First-principles data

Calculations on the (Ta(Zr)–La(Zr)) defect complex in m-ZrO2 (charge -1, spin 1/2, about C1 symmetry, nucleus: Zr with 7 O at 2.05 to 2.27 Å, 3.41 Å from the atom with the most spin) with DFT-HSE06 (remark: hardly checked against measurements for such a metal; the isotropic part lacks core polarization) yield an axial ⁹¹Zr hyperfine coupling b (A∥ = a + 2b) of 0.59 MHz.
Calculations on Sc on Hf's site next to Y on Hf's site in HfZrO4 in Pc (polar orthorhombic phase, Hf and Zr in alternate (001) planes, charge -1, spin 1/2, about C1 symmetry, nucleus: Zr with 7 O at 2.04 to 2.24 Å, 2.14 Å from the atom with the most spin) with DD-PBE0 on HSE06 geometries (remark: this charge is never the stable one; the isotropic part lacks core polarization) yield an axial ⁹¹Zr hyperfine coupling b (A∥ = a + 2b) of 0.35 MHz.